Calculated properties

compound	symmetry	method	result
MnCoRuAl	F-43m, cubic	DFT-r2SCAN	Mn 3d contribution to N(E_F) in states per eV per Mn atom 0.40; Co 3d contribution to N(E_F) in states per eV per Co atom 0.47; Ru 4d contribution to N(E_F) in states per eV per Ru atom 0.50; Al 3p contribution to N(E_F) in states per eV per Al atom 0.14
Sr2Zn6Sn3	P-62m, hexagonal	DFT-r2SCAN	Sr 4d contribution to N(E_F) in states per eV per Sr atom 0.41; Zn 3d contribution to N(E_F) in states per eV per Zn atom 0.004; Sn 5s contribution to N(E_F) in states per eV per Sn atom 0.007; Sn 5p contribution to N(E_F) in states per eV per Sn atom 0.15
Li4CrU3S8	C2/m, monoclinic	DFT-r2SCAN	Cr 3d contribution to N(E_F) in states per eV per Cr atom 0.053; U 6d contribution to N(E_F) in states per eV per U atom 0.16; U 5f contribution to N(E_F) in states per eV per U atom 0.68; S 3p contribution to N(E_F) in states per eV per S atom 0.048
La5Ag2	C2/c, monoclinic	DFT-r2SCAN	La 5d contribution to N(E_F) in states per eV per La atom 1.00; La 4f contribution to N(E_F) in states per eV per La atom 0.11; Ag 4d contribution to N(E_F) in states per eV per Ag atom 0.056
Sr2Ca3Mg3	Immm, orthorhombic	DFT-r2SCAN	Sr 4d contribution to N(E_F) in states per eV per Sr atom 0.85; Ca 3d contribution to N(E_F) in states per eV per Ca atom 0.68
CuPS3	C2/m, monoclinic	r2SCAN+rVV10	Cu 3d contribution to N(E_F) in states per eV per Cu atom 0.58; P 3p contribution to N(E_F) in states per eV per P atom 0.027; S 3p contribution to N(E_F) in states per eV per S atom 0.35
BaCu5P3	Cmcm, orthorhombic	DFT-r2SCAN	Ba 5d contribution to N(E_F) in states per eV per Ba atom 0.19; Cu 3d contribution to N(E_F) in states per eV per Cu atom 0.20; P 3p contribution to N(E_F) in states per eV per P atom 0.54
SrCaLa	P4/nmm, tetragonal	DFT-r2SCAN	Sr 4d contribution to N(E_F) in states per eV per Sr atom 0.98; Ca 3d contribution to N(E_F) in states per eV per Ca atom 0.57; La 5d contribution to N(E_F) in states per eV per La atom 1.12; La 4f contribution to N(E_F) in states per eV per La atom 0.10
Sr5(O2)(PO4)3	P63/m	DFT-r2SCAN	Sr 4d contribution to N(E_F) in states per eV per Sr atom 0.013; P 3p contribution to N(E_F) in states per eV per P atom 0.00; O 2p contribution to N(E_F) in states per eV per O atom 0.095
Y3TiPd12	P4/mmm	DFT-r2SCAN	Y 4d contribution to N(E_F) in states per eV per Y atom 0.31; Ti 3d contribution to N(E_F) in states per eV per Ti atom 0.71; Pd 4d contribution to N(E_F) in states per eV per Pd atom 0.13
La2Pt3ZnSi4	P-4m2, tetragonal	DFT-r2SCAN	La 5d contribution to N(E_F) in states per eV per La atom 0.51; La 4f contribution to N(E_F) in states per eV per La atom 0.088; Pt 5d contribution to N(E_F) in states per eV per Pt atom 0.18; Zn 3d contribution to N(E_F) in states per eV per Zn atom 0.014; Si 3p contribution to N(E_F) in states per eV per Si atom 0.28
Ti2NiPtGa2	P-6m2, hexagonal	DFT-r2SCAN	Ti 3d contribution to N(E_F) in states per eV per Ti atom 0.79; Ni 3d contribution to N(E_F) in states per eV per Ni atom 0.41; Pt 5d contribution to N(E_F) in states per eV per Pt atom 0.21; Ga 4s contribution to N(E_F) in states per eV per Ga atom 0.019; Ga 4p contribution to N(E_F) in states per eV per Ga atom 0.23
YNbAl	P4/nmm, tetragonal	DFT-r2SCAN	Y 4d contribution to N(E_F) in states per eV per Y atom 0.62; Nb 4d contribution to N(E_F) in states per eV per Nb atom 0.68; Al 3p contribution to N(E_F) in states per eV per Al atom 0.28
HoMn2Ge2	I4/mmm, tetragonal	DFT-r2SCAN	Ho 5d contribution to N(E_F) in states per eV per Ho atom 0.64; Mn 3d contribution to N(E_F) in states per eV per Mn atom 0.62; Ge 4s contribution to N(E_F) in states per eV per Ge atom 0.029; Ge 4p contribution to N(E_F) in states per eV per Ge atom 0.18
LaAu2GaGe	P4/nmm, tetragonal	DFT-r2SCAN	Ge 4p contribution to N(E_F) in states per eV per Ge atom 0.32
Y3Ga5Al6	Pmmn	DFT-r2SCAN	Y 4d contribution to N(E_F) in states per eV per Y atom 0.28; Ga 4s contribution to N(E_F) in states per eV per Ga atom 0.044; Ga 4p contribution to N(E_F) in states per eV per Ga atom 0.16; Al 3p contribution to N(E_F) in states per eV per Al atom 0.089